Computed values

Task: estimate the PET-OMAD-S (machine-learned potential) result for PtPdSi [P6̄2m, No. 189].
Answer: bulk elastic modulus 209 GPa

Task: estimate the PET-OMAD-S (machine-learned potential) result for ordered WGe₀.₅Si₁.₅ [Amm2, No. 38].
Answer: bulk elastic modulus 208 GPa

Q: What does PET-OMat-S+D3(BJ) (machine-learned potential) give for ordered Sn₀.₅Ge₀.₅Sb₂Se₄ [Cm, No. 8]?
A: The bulk elastic modulus is 41 GPa.

Task: estimate the PET-OMat-S (machine-learned potential) result for ordered Sn₀.₁₈₇₅Si₀.₁₈₇₅Ge₀.₆₂₅ [Imm2, No. 44].
Answer: bulk elastic modulus 54 GPa

Q: What does DFT (PBE) give for La₄Ag₈MgIn₃ [Pm3̄m, No. 221]?
A: The bulk elastic modulus is 62 GPa.

Q: What does PET-OMat-S (machine-learned potential) give for V₂MnCoSb₂ [R3m, No. 160]?
A: The bulk elastic modulus is 119 GPa.

Task: estimate the PET-OMat-S (machine-learned potential) result for ordered Mg₀.₅CdZn₀.₅CoO₃ [Cm, No. 8].
Answer: bulk elastic modulus 110 GPa

Q: What does DFT (PBEsol) give for ordered In₀.₆Ga₀.₄As₀.₆Sb₀.₄ [R3m, No. 160]?
A: The bulk elastic modulus is 53 GPa.

Q: What does PET-MAD-S 1.6 (machine-learned potential) give for Ti₂TaWN₂ [P4mm, No. 99]?
A: The bulk elastic modulus is 191 GPa.

Q: What does PET-OMAD-S+D3(BJ) (machine-learned potential) give for ordered Bi₂Sb₂Te₁.₅Se₁.₅ [Cm, No. 8]?
A: The bulk elastic modulus is 50 GPa.

Task: estimate the MACE-MPA-0+D3(BJ) (machine-learned potential) result for Al3AsP2O12 [C2].
Answer: bulk elastic modulus 32 GPa

Q: What does PET-OMat-S (machine-learned potential) give for HfWO5 [Pmc21]?
A: The bulk elastic modulus is 44 GPa.